DFT results

Formula  Space group  Case  Theory  Remark  Result
antiperovskite Li3OF  -  -  DFT (PBEsol)  -  formation energy -2.13 eV atom⁻¹
orthorhombic NiIrSi2  Pmn21  -3% biaxial strain in the (001) plane  DFT (PBE)  -  mean density of states in a window of roughly ±0.2 eV centred on EF 0.182 states/eV per atom; strain energy 27.51 meV per atom; average in-plane normal stress (+ tensile, − compressive) -11.10 GPa
ordered Hf0.5Zr0.5PI  -  freestanding sheet  DFT (PBEsol)  doubtful  electron band mass 0.85 m0
SnSiC2  P-6m2  -  GW (G0W0@PBE)  -  calculated energy band gap 0.83 eV
tetragonal ordered Ba0.5Ca0.5NbO3  P4/mmm  +1.5% biaxial strain in the (110) plane, other dimensions held  revPBE  -  mean density of states in a window of roughly ±0.2 eV centred on EF 0.258 states/eV per atom
Ce3TaO6Cl3  P63/m  +2.4% biaxial strain in the (0001) plane, other dimensions held  PET-OMat-S (machine-learned potential)  -  strain energy 7.274 meV per atom; average in-plane normal stress (+ tensile, − compressive) 2.467 GPa
orthorhombic NbFeLiO4  Imma  +2.4% uniaxial strain along [100]  DFT-LDA  -  cell parameter a 5.946 angstrom; length of lattice vector b 6.070 angstrom; cell length c 8.372 angstrom; density ρ 4.829 g/cc; mean nearest-neighbour distance 1.986 angstrom; minimum distance from Li to its nearest neighbors 1.987 angstrom
AlMoCo4  F-43m  -  EAM (force field)  -  mean atomic volume 13.3 Å3/atom